TaTi₃C₂Ge₂ [Pmm2] / rSCAN / DOS near EF (about ±0.2 eV): 0.531 states/eV per atom
IrZrTe₄ [P2/m] / DFT (LDA) / DOS near EF (about ±0.2 eV): 0.465 states/eV per atom
ScGaGe [Cmcm] / DFT (r2SCAN) / DOS near EF (about ±0.2 eV): 0.341 states/eV per atom / Hill-averaged shear modulus GH: 41.31 GPa / E_VRH: 107.1 GPa / νH: 0.296 / aggregate compressional wave velocity VP: 4.985 km s⁻¹ / isotropic aggregate VS: 2.685 km s⁻¹
TiW₂TaC₄ [P2/m] / rSCAN / DOS near EF (about ±0.2 eV): 0.341 states/eV per atom
Sr2Rh2Ni [Immm] / WC / DOS near EF (about ±0.2 eV): 0.969 states/eV per atom
Zr₂GeAsTe₂ [P4̄m2] / rev-vdW-DF2 / DOS near EF (about ±0.2 eV): 0.348 states/eV per atom
Co₇Al [Fm3̄m], +1.6% biaxial strain in the (001) plane, other dimensions held / DFT (PBEsol) / DOS near EF (about ±0.2 eV): 1.361 states/eV per atom / spin polarisation in the vicinity of the Fermi level: -67.30 % / largest atomic spin magnetic moment: 1.622 μ_B / strain energy per atom: 6.757 meV/atom / mean biaxial stress (tension positive): 6.554 GPa
Co₂IrPd [P2₁/m] / hybrid DFT (HSE06) / DOS near EF (about ±0.2 eV): 0.377 states/eV per atom / spin polarisation in the vicinity of the Fermi level: -29.90 % / largest atomic spin magnetic moment: 2.261 μ_B
MnCo [Pm3̄m], +4.5% uniaxial strain along [001], other dimensions held / MS1 / DOS near EF (about ±0.2 eV): 0.749 states/eV per atom / mean carrier speed at the Fermi energy: 3.686 10⁵ m/s / spin polarisation in the vicinity of the Fermi level: 75.82 % / largest atomic spin magnetic moment: 3.102 μ_B / strain energy per atom: 18.00 meV/atom / uniaxial stress (tension positive): 11.33 GPa
Mn₅Si₂Al [I4/mmm], on the lattice of Mn5Ga2Al / hybrid DFT (HSE06) / DOS near EF (about ±0.2 eV): 0.464 states/eV per atom / spin polarisation in the vicinity of the Fermi level: -33.31 % / largest atomic spin magnetic moment: 3.653 μ_B
PuPt₂Si₂ [P4/nmm], +1.5% biaxial strain in the (001) plane / vdW-DF2 (remark: not the ground state) / DOS near EF (about ±0.2 eV): 1.532 states/eV per atom / spin polarisation in the vicinity of the Fermi level: 70.44 % / largest atomic spin magnetic moment: 5.086 μ_B
FeRhCo₂ [P4/mmm] / TPSS / DOS near EF (about ±0.2 eV): 1.093 states/eV per atom / mean carrier speed at the Fermi energy: 3.254 10⁵ m/s / spin polarisation in the vicinity of the Fermi level: -41.32 % / largest atomic spin magnetic moment: 2.772 μ_B
TaZnTl₂ [P4/mmm] / WC / DOS near EF (about ±0.2 eV): 0.648 states/eV per atom / mean carrier speed at the Fermi energy: 4.929 10⁵ m/s
Pb₂TiRuO₆ [P4/mmm] / DFT (PBEsol) / DOS near EF (about ±0.2 eV): 0.376 states/eV per atom / spin polarisation in the vicinity of the Fermi level: 7.24 % / largest atomic spin magnetic moment: 0.135 μ_B
V₅AgC₂ [Immm] / DFT (PBEsol) / DOS near EF (about ±0.2 eV): 0.692 states/eV per atom
hexagonal C40 TiSi₂, +1.5% uniaxial strain along [1-100] / v2-sregTM / DOS near EF (about ±0.2 eV): 0.396 states/eV per atom